{"formula": "Ga4ZnAs4S", "sg": "R3m", "case": "germanium substituting for arsenic (site 3 of 4), 1-in-16 replacement", "xc": "BEEF-vdW", "theoretical widest gap near the Fermi level [eV]": 0.548, "theoretical gap between filled and empty levels [eV]": 0.000}
{"formula": "Al2Ga5P3As4", "sg": "P1", "xc": "r²SCAN", "lattice constant a [Å]": 3.948, "lattice constant b [Å]": 6.829, "lattice constant c [Å]": 11.83}
{"formula": "C11b PdTi2", "case": "molybdenum substituting for palladium, 1-in-9 replacement", "xc": "MS0", "density of states within about 0.4 eV of the Fermi level [states/eV per atom]": 0.717}
{"formula": "perovskite KNiF3", "sg": "Pm-3m", "xc": "TPSS", "largest spin moment on one atom [μB]": 1.606, "experiment": "ordered moment 2.2 μB (perovskite, for Ni)"}
{"formula": "CaZnO2", "sg": "P3121", "case": "(10-10) surface, 6.3 Å film", "xc": "MACE-MPA-0 (machine-learned potential)", "surface energy [J/m2]": 0.92}
{"formula": "InCdAgS3(010)", "sg": "Cm", "case": "t_film = 6.1 Å", "xc": "HSE06", "ionization energy [eV]": 6.27}
{"formula": "HfLa2CaO6", "sg": "R3", "case": "antimony substituting for hafnium, 1-in-4 replacement", "xc": "r2SCAN0", "theoretical widest gap near the Fermi level [eV]": 2.999, "theoretical gap between filled and empty levels [eV]": 2.382, "net spin moment of the cell [μB]": 1, "largest spin moment on one atom [μB]": 0.182}
{"formula": "FeMnAs(10-10)", "sg": "P-62m", "case": "t_film = 21.4 Å", "xc": "r²SCAN", "net moment [μB/atom]": 1.70}
{"formula": "RbSnCl2I", "sg": "P21/m", "case": "(001) surface, 8.2 Å film", "xc": "r²SCAN", "remark": "doubtful: the cell's symmetry or starting geometry may have kept it from a lower structure", "ionization energy [eV]": 5.46}
{"formula": "Al2In2N3P", "sg": "Pm", "case": "carbon substituting for nitrogen (site 1 of 3), 1-in-12 replacement", "xc": "HISS", "density of states within about 0.4 eV of the Fermi level [states/eV per atom]": 0.118}
{"formula": "TiHf2SiGe", "sg": "Pmc21", "xc": "LDA", "density of states within about 0.4 eV of the Fermi level [states/eV per atom]": 0.797}
{"formula": "PtRh2Y", "sg": "C2/m", "case": "neutral yttrium vacancy (16-fold site), 36 atoms per supercell", "xc": "HSE06", "density of states within about 0.4 eV of the Fermi level [states/eV per atom]": 0.523}
{"formula": "chromium diphosphide (CrP2)", "sg": "C2/m", "xc": "PBEsol", "density of states within about 0.2 eV of the Fermi level [states/eV per atom]": 0.225}
{"formula": "ZnCu2SiSe2Te2", "sg": "C2", "case": "indium substituting for zinc, In doping level: 16.7%", "xc": "HSE06", "theoretical widest gap near the Fermi level [eV]": 0.972, "theoretical gap between filled and empty levels [eV]": 0.000}
{"formula": "bridgmanite (MgSiO3)", "sg": "Pnma", "case": "Fe substituting for Mg, 1 in 8", "xc": "PBEsol", "net spin moment of the cell [μB]": 4, "largest spin moment on one atom [μB]": 3.406}
{"formula": "Mg4CaBa5", "sg": "P4/mmm", "xc": "AM05", "remark": "doubtful: it includes the strain energy of another functional's geometry", "energy of formation [eV/atom]": -0.05}
{"formula": "Al3In2P3As2", "sg": "Cm", "case": "tin substituting for phosphorus (next to 4 Al), Sn doping level: 16.7%", "xc": "r2SCAN+D3(BJ)-ATM", "theoretical widest gap near the Fermi level [eV]": 1.099, "theoretical gap between filled and empty levels [eV]": 0.000}
{"formula": "dihafnium silicide (Hf2Si)", "sg": "I4/mcm", "case": "lead substituting for silicon, 1-in-8 replacement", "xc": "r²SCAN", "lattice constant a [Å]": 6.609, "lattice constant c [Å]": 5.243, "mean distance from the doped site to its 10 nearest neighbours [Å]": 2.872, "change in volume per atom [%]": 3.007}
{"formula": "NiPt2Co2Fe5(110)", "sg": "P4mm", "case": "t_film = 7.6 Å", "xc": "HSE06", "density of states within about 0.2 eV of the Fermi level [states/eV per atom]": 0.251, "largest spin moment on one atom [μB]": 3.558}
{"formula": "Ag4Sr2SbAs3", "sg": "P-4m2", "xc": "r²SCAN", "density of states within about 0.4 eV of the Fermi level [states/eV per atom]": 0.233}
{"formula": "Heusler AlCo2Ti", "sg": "Fm-3m", "xc": "PBEsol", "volume [Å³/atom]": 11.9}
{"formula": "Mo4W2Nb(100)", "sg": "Fmmm", "case": "t_film = 4.7 Å", "xc": "HSE06", "remark": "doubtful: it includes the strain energy of another functional's geometry", "surface energy [J/m2]": 3.67}
{"formula": "Cu4AgLa2Ge3", "sg": "P-4m2", "case": "neutral germanium vacancy (5-fold site), 30 atoms per supercell", "xc": "r²SCAN", "mean outward shift of the defect site's first shell of neighbours [Å]": -0.448, "largest shift of a host atom [Å]": 2.612}
{"formula": "Mg2SeTe(11-20)", "sg": "P3m1", "case": "t_film = 6.6 Å", "xc": "HISS", "theoretical band gap [eV]": 3.77}
{"formula": "ZrAuZn2", "sg": "F-43m", "case": "Al substituting for Zn (next to 4 Au and 4 Zn), 1 in 16", "xc": "r²SCAN", "density of states within about 0.4 eV of the Fermi level [states/eV per atom]": 0.336}
{"formula": "CoLa4Cl5", "sg": "C2/m", "case": "neutral interstitial chlorine, 30-atom cell, μi = μi(pure element)", "xc": "optPBE-vdW", "remark": "doubtful: it includes the strain energy of another functional's geometry", "defect formation energy [eV]": -3.22}
{"formula": "Sr2MgS3", "sg": "P-3m1", "case": "neutral Cu interstitial, 24-atom cell", "xc": "DD-RSH-CAM", "theoretical widest gap near the Fermi level [eV]": 3.346, "theoretical gap between filled and empty levels [eV]": 0.000}
{"formula": "PdVNb6", "sg": "I4/mmm", "case": "nickel substituting for palladium, 1-in-4 replacement", "xc": "r²SCAN", "lattice constant a [Å]": 4.594, "lattice constant c [Å]": 12.85, "mean distance from the doped site to its 8 nearest neighbours [Å]": 2.747, "change in volume per atom [%]": -0.756}
{"formula": "Al3CuY3", "sg": "P-1", "case": "neutral aluminum vacancy (next to 2 Al), 28 atoms per supercell", "xc": "r²SCAN", "largest shift of a host atom [Å]": 0.052}
{"formula": "Zn2AgY5", "sg": "Fmmm", "case": "neutral yttrium vacancy (15-fold site), 32 atoms per supercell", "xc": "BEEF-vdW", "density of states within about 0.4 eV of the Fermi level [states/eV per atom]": 1.244}
{"formula": "SnTe", "sg": "P-3m1", "case": "neutral Sn vacancy, 36-atom cell, Te-rich", "xc": "optPBE-vdW", "remark": "doubtful: it includes the strain energy of another functional's geometry", "defect formation energy [eV]": -0.42}
{"formula": "NbTi5", "sg": "Amm2", "xc": "HSE06", "remark": "doubtful: it includes the strain energy of another functional's geometry", "energy of formation [eV/atom]": 0.08}